- Sr10CoFe4Mo5O30 (P1): r2SCAN+U energy above hull (E_hull) 11 meV per atom, calculated density 5.64 g/cc
- Ca3Ag3In8 (Immm): DFT (r2SCAN) ⟨q_Bader⟩(Ca) 1.38 e, ⟨q_Bader⟩(Ag) -0.43 e, ⟨q_Bader⟩(In) -0.36 e
- HfGa2Al8 (Immm): DFT (r2SCAN) ρ × λ (worst axis) 13.0 ×10⁻¹⁶ Ω m²
- Ag2CdGeTe2Se2 (Fmm2): r2SCAN+rVV10 number of electrons in occupied 4p states per Ge atom 2.3, number of electrons in occupied 5s states per Te atom 1.8, normalized first moment of the occupied Te 5s projected density of states about EF -11.46 eV, number of electrons in occupied 5p states per Te atom 4.6, normalized first moment of the occupied Te 5p projected density of states about EF -2.83 eV, number of electrons in occupied 4p states per Se atom 4.7
- CuCoIrS4 (Imma): DFT (r2SCAN) reflectivity at 450 nm 33 %, reflectivity at 550 nm 39 %, reflectivity at 633 nm 38 %, reflectivity at 650 nm 37 %
- HfSbS (C2/m): hybrid DFT (HSE06) theoretical band gap 0.0 eV
- Ga2ZrF6 (C2/m): r2SCAN+rVV10 Zr NQCC (absolute value) 7.01 MHz, highest NQR transition frequency for Zr 1.91 MHz
- Sr2Pd5Ga3 (Ibam): DFT (r2SCAN) ⟨q_Bader⟩(Sr) 1.43 e, ⟨q_Bader⟩(Pd) -0.73 e, ⟨q_Bader⟩(Ga) 0.27 e
- B-tantala: DFT (r2SCAN) modulus of rigidity (G) 77.7 GPa, E-modulus 197 GPa, Poisson ratio (ν) 0.26, calculated density 8.75 g/cc, inverse volume compressibility 129 GPa, universal anisotropy factor AU 1.0 [measured: Ta2O5 (orthorhombic): density = 8 g/cm³; Ta2O5 (phase not stated): shear modulus = 58 GPa (effective C44 of textured sputtered film, surface acoustic waves), Young's modulus = 117 GPa (solid (dense) thin film), Poisson's ratio = 0.29 (film)]
- Ti2W3 (R-3m): DFT (r2SCAN) magnetic moment at the Ti site 0.20 Bohr magnetons
- Ba6Sr3Pt (Cmcm): DFT (r2SCAN) DOS at the Fermi level 0.81 per eV per atom
- C17H12FNO (P-1): r2SCAN+rVV10 shifted to the HSE06 gap 589 nm refractive index along an indicatrix axis inclined at 43° to b 1.69, principal refractive index at 589 nm (32° from a) 2.02, principal index of refraction at λ = 589 nm with vibration direction 51° from c 2.14
- CsMgScS3 (Cmcm): r2SCAN+rVV10 ⟨q_Bader⟩(Cs) 0.82 e, ⟨q_Bader⟩(Mg) 1.66 e, ⟨q_Bader⟩(Sc) 1.89 e, ⟨q_Bader⟩(S) -1.46 e
- SrPt2Al5 (Immm): DFT (r2SCAN) Im ε_inter at ħω = 0.5 eV 35, Im ε_inter at ħω = 0.75 eV 33, Im ε_inter at ħω = 1 eV 32, Im ε_inter at ħω = 1.25 eV 32, Im ε_inter at ħω = 1.5 eV 28, Im ε_inter at ħω = 2 eV 15
- RaAu2O4 (I41/a): DFT (r2SCAN) energy above hull (E_hull) 0.0 meV per atom, cohesion energy 3.97 eV atom⁻¹, calculated density 10.11 g/cc, DFT+SOC formation energy -1.191 eV atom⁻¹
- MnInF3 (Ama2): r2SCAN+U shifted to the HSE06 gap direct absorption onset at α = 1 μm⁻¹ 3.59 eV, theoretical excess of the optical onset over the energy gap 0.56 eV, direct absorption onset at α = 10 μm⁻¹ 3.75 eV, absorption coefficient at 589 nm from direct transitions 0.00 per μm, ideal solar cell efficiency for a 0.5 μm thick absorber with direct absorption only 0.9 %
- WPt2 (Cmcm): DFT (r2SCAN) (remark: metallic, and in good metals electrons carry most of the heat) electron thermal conductivity ke at 300 K (WF law) 32 W/mK, bulk/shear modulus ratio 3.08, longitudinal acoustic velocity 4.64 km s⁻¹, transverse wave speed cT 2.21 km s⁻¹, Debye-averaged speed of sound 2.49 km s⁻¹, Debye temperature 299 K, lower limit of lattice thermal conductivity 0.82 W/mK
- Sr2CoMnO6 (I4/mmm): r2SCAN+U formation energy -2.2 eV atom⁻¹
- Li2ThSnS4 (P2/m): hybrid DFT (HSE06) theoretical band gap 1.6 eV
- CoCr2Se4 (Fd-3m): r2SCAN shifted to the HSE06 gap refractive index extrapolated to infinite wavelength 3.19, clamped-ion dielectric permittivity ε(∞) 10.2, refractive index at 589 nm 3.04, direct absorption onset at α = 1 μm⁻¹ 1.80 eV, theoretical excess of the optical onset over the energy gap 0.72 eV, direct absorption onset at α = 10 μm⁻¹ 1.84 eV
- LaGaSn2 (P4/mmm): DFT (r2SCAN) Ga NQCC (absolute value) 25.5 MHz, highest NQR transition frequency for Ga 12.8 MHz, principal EFG component Vzz at the Sn site 15.9 ×10²¹ V/m², EFG asymmetry parameter η at the Sn site 0.62
- Lu4Hf3O12 (P-1): DFT (r2SCAN) electron effective mass along a direction 7° from [01−1] 1.1 m0, electron effective mass along a direction 25° from [1−10] 1.5 m0, me* (28° from a*) 3.0 m0
- Sc2Mn4Co3C3 (C2/c): DFT (r2SCAN) nearest-neighbour Mn–C distance 1.94 Å, nearest-neighbour Sc–C distance 2.25 Å, shortest Co–Co bond length 2.53 Å
- C9H16N2O3 (P-1): hybrid DFT (HSE06) theoretical band gap 5.3 eV